Formula & Space group & Case & Functional & Remark & Result & observed \\
\hline
Ruddlesden–Popper Ca3Mn2O7 & Cmc21, orthorhombic & under uniaxial strain of +3% in the [001] direction, other dimensions fixed & r²SCAN & - & mean nearest-neighbour (NN) spacing 2.011 Å; shortest bond length from Mn to its first coordination sphere 1.892 Å; maximum first-shell bond length around manganese 1.927 Å & - \\
ZrMn9In2 & P4/mbm & - & GGA-PBE & - & lattice constant a 8.326 Å; unit-cell parameter c 4.937 Å & - \\
Ba2 Cl4 Cu1 I2 & I4/mmm, tetragonal & - & SCAN & - & magnetic moment 0.11 μB per atom & - \\
Bi1 O3 Ru1 & R3m, rhombohedral & - & GGA-PBE & - & mean atomic volume 13.4 A^3/atom & - \\
delta-Al3Ni2 & - & +1.6% [0001] uniaxial strain & r²SCAN & - & electronic DOS in a window of about ±0.2 eV centered on the Fermi energy 0.246 states/eV per atom & - \\
Ge2 O8 Si1 Zr1 & C2, monoclinic & - & GGA-PBE & - & mean atomic volume 17.6 A^3/atom & - \\
TaSbO5 & I4mm & - & HSE06@PBE & - & theoretical E_g (direct) 3.659 eV & - \\
Ge1 Si6 Sn1 & Pm, monoclinic & - & GGA-PBEsol & - & enthalpy of formation 0.08 eV atom⁻¹ & - \\
BaRuO3 & Imma & on the lattice of SrRuO3 & GGA-PBE & - & mean nearest-neighbour (NN) spacing 2.138 Å; average of the 5 shortest interatomic distances from the Ba site 2.791 Å & - \\
S7 Se1 Sn2 Ti2 & P3m1, trigonal & +0.8% [1-100] uniaxial strain & PBE+D3(BJ) & doubtful: the cells may differ in a second way, such as a distortion that only some of them made, so their differences needn't come from the stated change & elastic strain energy 0.318 meV atom⁻¹; applied uniaxial stress (σ > 0 for tension) 0.813 GPa & - \\
Li1 Mn2 Na1 O4 & P2, monoclinic & - & HSEsol & - & theoretical band-gap energy 3.20 eV & - \\
BaSrTi2O6 & Cm & +3% shear strain between [100] and [010] & rigid-ion Morse (force field) & doubtful & elastic strain energy 1.883 meV atom⁻¹; shear stress component 1.619 GPa & - \\
HgO & P3221 & -0.75% biaxial strain in the (0001) plane & MACE-MPA-0+D3(BJ) (machine-learned potential) & without LO-TO splitting & highest phonon wavenumber at q = 0 (without LO–TO splitting) 552 cm⁻¹ & - \\
NbSn3S4Se4 & Pm & - & PBE+D3(BJ) & - & average of the 6 shortest interatomic distances from the Sn site 2.813 Å & - \\
Ga1 Pb1 & Pm-3m, cubic & - & SCAN & - & enthalpy of formation 0.16 eV atom⁻¹ & - \\
GaAlP2 & P-4m2 & +1.5% uniaxial strain along [001], other dimensions held & GGA-PBEsol & - & lowest zone-center optical phonon frequency (negative if imaginary) 119.1 cm⁻¹; direction-averaged optical dielectric constant 9.522; long-wavelength index of refraction (isotropic average) 3.086 & - \\
Ga2 P1 Sb1 & R3m, rhombohedral & - & PBEsol+D3 & - & electronic DOS in a window of about ±0.2 eV centered on the Fermi energy 0.036 states/eV per atom & - \\
Ge2 Pb1 Si1 & R3m, rhombohedral & - & SevenNet-0 (machine-learned potential) & doubtful: it relaxed to a cell whose proportions differ from the given one's by over 8% & Hill-averaged shear modulus G_H 8.82 GPa; Hill-averaged Young's modulus 24.70 GPa; elastic stiffness constant C11 49.91 GPa; elastic stiffness constant C12 31.25 GPa; elastic stiffness constant C13 37.55 GPa; elastic stiffness constant C33 62.46 GPa & - \\
ScTaCl8 & P2 & - & r2SCAN+rVV10 & doubtful & harmonic average of the effective mass of holes over crystal directions 2.113 m₀ & - \\
Al2 Au2 Pr1 & P4/nmm, tetragonal & +1.5% (110) biaxial strain, out-of-plane dimension fixed & GGA-PBEsol & - & mean biaxial stress (tension positive) 2.750 GPa & - \\
Ga1 Nb1 O6 Pb2 & P4/mmm, tetragonal & - & SCAN & - & harmonic average of the effective mass of holes over crystal directions 0.489 m₀ & - \\
O6 Pb2 Sn1 Zr1 & P4/mmm, tetragonal & - & MS2 & - & theoretical band-gap energy 2.31 eV & - \\
FePd & P63/mmc & +1.8% shear strain between [1-100] and [0001] & GGA-PBEsol & - & electronic DOS in a window of about ±0.2 eV centered on the Fermi energy 0.783 states/eV per atom; average Fermi velocity 3.666 10⁵ m/s; spin polarisation in the vicinity of the Fermi level -63.55 %; largest atomic spin magnetic moment 2.839 μB; elastic strain energy 0.886 meV atom⁻¹; shear stress component 1.198 GPa & unstrained FePd (CuAu type, P4/mmm): ordered moment = 2.9 μB (for Fe, ordered state) \\
anhydrite (CaSO4) & Cmcm, orthorhombic & +0.5% isotropic strain within the (100) plane & GGA-PBEsol & - & lowest zone-center optical phonon frequency (negative if imaginary) 60.65 cm⁻¹; direction-averaged optical dielectric constant 2.734; long-wavelength index of refraction (isotropic average) 1.653 & unstrained CaSO4 (Cmcm): refractive index = 1.576 (at 589 nm); unstrained CaSO4 (anhydrite, Cmcm): electronic permittivity = 2.5 (polycrystal, at optical frequencies) \\